{"compound": "HfSiS(001) (P4/nmm)/Mo(100) (Im-3m) interface", "method": "r²SCAN+rVV10", "work of interfacial separation [J/m^2]": 2.37, "shortest interatomic distance across the interface [angstrom]": 2.34, "Φ(HfSiS) − Φ(Mo) [eV]": 0.828}
{"compound": "ZnFe2O4(100) (Fd-3m)/Si(100) (Fd-3m) interface", "method": "r²SCAN+rVV10", "work of interfacial separation [J/m^2]": 3.07, "shortest interatomic distance across the interface [angstrom]": 1.65, "interfacial dipole energy [eV]": 0.861}
{"compound": "TiGe2(111) (Fddd)/Ta2N(10-10) (P-31m) interface", "method": "r²SCAN+rVV10", "work of interfacial separation [J/m^2]": 3.18, "shortest interatomic distance across the interface [angstrom]": 2.16, "Φ(TiGe2) − Φ(Ta2N) [eV]": 0.226}
{"compound": "PrAlO3(11-20) (R-3c)/InP(110) (F-43m) interface", "method": "r²SCAN+rVV10", "work of interfacial separation [J/m^2]": 0.874, "shortest interatomic distance across the interface [angstrom]": 2.16, "interfacial dipole energy [eV]": -0.346}
{"compound": "MgBr2(0001) (P-3m1)/GaP(111)A (F-43m) interface, lattice match 2", "method": "r²SCAN+rVV10", "work of interfacial separation [J/m^2]": 0.270, "shortest interatomic distance across the interface [angstrom]": 3.25, "interfacial dipole energy [eV]": -0.522}
{"compound": "PdGa(110) (P213)/Ga2AsP(100) (P-4m2) [zincblende (110)] interface", "method": "r²SCAN+rVV10", "remark": "this method failed a lab check: work of separation", "work of interfacial separation [J/m^2]": 1.47}
{"compound": "BP(110) (F-43m)/PtS(101) (P42/mmc) interface", "method": "r²SCAN+rVV10", "work of interfacial separation [J/m^2]": 1.35, "shortest interatomic distance across the interface [angstrom]": 1.93, "interfacial dipole energy [eV]": -0.0937}
{"compound": "MoO2(100) (P42/mnm)/Ru(10-11) (P63/mmc) interface", "method": "r²SCAN+rVV10", "work of interfacial separation [J/m^2]": 2.59, "shortest interatomic distance across the interface [angstrom]": 2.05, "Φ(MoO2) − Φ(Ru) [eV]": 1.23}
{"compound": "CuAl2(101) (I4/mcm)/TaN(100) (Fm-3m) interface", "method": "r²SCAN+rVV10", "work of interfacial separation [J/m^2]": 1.82, "shortest interatomic distance across the interface [angstrom]": 1.96, "Φ(CuAl2) − Φ(TaN) [eV]": 1.57}
{"compound": "CdZnTe2(100) (P-4m2) [zincblende (110)]/GaN(110) (F-43m) interface", "method": "r²SCAN+rVV10", "work of interfacial separation [J/m^2]": 0.989, "shortest interatomic distance across the interface [angstrom]": 2.02, "interfacial dipole energy [eV]": 0.0595}
{"compound": "PbTi3O7(001) (P21/m)/Si3N4(0001) (P63/m) interface", "method": "r²SCAN+rVV10", "work of interfacial separation [J/m^2]": 2.71, "shortest interatomic distance across the interface [angstrom]": 1.65, "interfacial dipole energy [eV]": -1.19}
{"compound": "TiN(100) (Fm-3m)/Cr2AlC(0001) (P63/mmc) interface, lattice match 2", "method": "r²SCAN+rVV10", "work of interfacial separation [J/m^2]": 2.86, "shortest interatomic distance across the interface [angstrom]": 2.05, "Φ(TiN) − Φ(Cr2AlC) [eV]": -1.93}
{"compound": "P63/mmc MoTe2(0001) on Fm-3m HfO2(111), fit 2", "method": "r²SCAN+rVV10", "work of interfacial separation [J/m^2]": 0.342, "shortest interatomic distance across the interface [angstrom]": 3.22, "interfacial dipole energy [eV]": 0.0539}
{"compound": "ZrS2(0001) (P-3m1)/SnO2(100) (P42/mnm) interface", "method": "r²SCAN+rVV10", "work of interfacial separation [J/m^2]": 0.290, "shortest interatomic distance across the interface [angstrom]": 3.05, "interfacial dipole energy [eV]": -0.385}
{"compound": "Fm-3m BaTe(100) on P-4m2 CdZnTe2(100) [zincblende (110)]", "method": "r²SCAN+rVV10", "work of interfacial separation [J/m^2]": 0.330, "shortest interatomic distance across the interface [angstrom]": 2.93, "interfacial dipole energy [eV]": -1.09}
{"compound": "Co2Si(101) (Pnma)/ScSi(010) (Cmcm) interface, lattice match 2", "method": "r²SCAN+rVV10", "work of interfacial separation [J/m^2]": 3.25, "shortest interatomic distance across the interface [angstrom]": 2.28, "Φ(Co2Si) − Φ(ScSi) [eV]": 2.35}
{"compound": "NbAs(101) (I41md)/InGaO3(10-10) (P63/mmc) interface", "method": "r²SCAN+rVV10", "remark": "this method failed a lab check: work of separation", "work of interfacial separation [J/m^2]": 1.52}
{"compound": "Lu2Ti2O7(110) (Fd-3m)/SrTiO3(110) (Pm-3m) interface", "method": "r²SCAN+rVV10", "work of interfacial separation [J/m^2]": 1.27, "shortest interatomic distance across the interface [angstrom]": 1.83, "interfacial dipole energy [eV]": -0.787}
{"compound": "SnO2(100) (P42/mnm)/Si(111) (Fd-3m) interface, lattice match 3", "method": "r²SCAN+rVV10", "work of interfacial separation [J/m^2]": 2.85, "shortest interatomic distance across the interface [angstrom]": 1.64, "interfacial dipole energy [eV]": 1.08}
{"compound": "LiBr(100) (Fm-3m)/GaAs(110) (F-43m) interface", "method": "r²SCAN+rVV10", "work of interfacial separation [J/m^2]": 0.329, "shortest interatomic distance across the interface [angstrom]": 2.67, "interfacial dipole energy [eV]": -0.737}
{"compound": "MgF2(100) (P42/mnm)/Bi2O3(010) (P21/c) interface", "method": "r²SCAN+rVV10", "work of interfacial separation [J/m^2]": 0.462, "shortest interatomic distance across the interface [angstrom]": 2.02, "interfacial dipole energy [eV]": 1.48}
{"compound": "AlSb(110) (F-43m)/YAlO3(001) (Pnma) interface", "method": "r²SCAN+rVV10", "work of interfacial separation [J/m^2]": 1.17, "shortest interatomic distance across the interface [angstrom]": 1.76, "interfacial dipole energy [eV]": 0.947}
{"compound": "VNi3(101) (I4/mmm)/PtSi(011) (Pnma) interface, lattice match 4", "method": "r²SCAN+rVV10", "work of interfacial separation [J/m^2]": 4.14, "shortest interatomic distance across the interface [angstrom]": 2.23, "Φ(VNi3) − Φ(PtSi) [eV]": -0.362}
{"compound": "K2HgO2(110) (I4/mmm)/Sr3P2O8(01-12) (R-3m) interface, lattice match 2", "method": "r²SCAN+rVV10", "work of interfacial separation [J/m^2]": 0.948, "shortest interatomic distance across the interface [angstrom]": 2.40, "interfacial dipole energy [eV]": -0.502}
{"compound": "AlP(100) (F-43m)/SrBi2Ta2O9(100) (Cmc21) interface", "method": "r²SCAN+rVV10", "work of interfacial separation [J/m^2]": 2.95, "shortest interatomic distance across the interface [angstrom]": 1.75, "interfacial dipole energy [eV]": 0.857}
{"compound": "MgAg(110) (Pm-3m)/Cr5B3(101) (I4/mcm) interface", "method": "r²SCAN+rVV10", "work of interfacial separation [J/m^2]": 2.79, "shortest interatomic distance across the interface [angstrom]": 2.26, "Φ(MgAg) − Φ(Cr5B3) [eV]": -0.719}
{"compound": "MgF2(110) (P42/mnm)/Sc2Si2O7(010) (C2/m) interface", "method": "r²SCAN+rVV10", "work of interfacial separation [J/m^2]": 0.964, "shortest interatomic distance across the interface [angstrom]": 2.01, "interfacial dipole energy [eV]": 1.28}
{"compound": "Fm-3m Ag(110) on Pm-3n W(110)", "method": "r²SCAN+rVV10", "work of interfacial separation [J/m^2]": 3.15, "shortest interatomic distance across the interface [angstrom]": 2.71, "Φ(Ag) − Φ(W) [eV]": -0.524}
{"compound": "C2/m Nb6C5(021) on P42/mnm MgF2(101)", "method": "r²SCAN+rVV10", "remark": "this method failed a lab check: work of separation", "work of interfacial separation [J/m^2]": 1.19}
{"compound": "Li(100) (Im-3m)/HfSi2(010) (Cmcm) interface", "method": "r²SCAN+rVV10", "work of interfacial separation [J/m^2]": 2.70, "shortest interatomic distance across the interface [angstrom]": 2.57, "Φ(Li) − Φ(HfSi2) [eV]": -2.36}
{"compound": "KTaO3(110) (Pm-3m)/GaAs(110) (F-43m) interface", "method": "r²SCAN+rVV10", "work of interfacial separation [J/m^2]": 0.977, "shortest interatomic distance across the interface [angstrom]": 1.99, "interfacial dipole energy [eV]": -1.25}
{"compound": "P63/m Ba4Ta2O9(10-10) on Pm-3m BaSnO3(110)", "method": "r²SCAN+rVV10", "work of interfacial separation [J/m^2]": 0.738, "shortest interatomic distance across the interface [angstrom]": 2.56, "interfacial dipole energy [eV]": -1.05}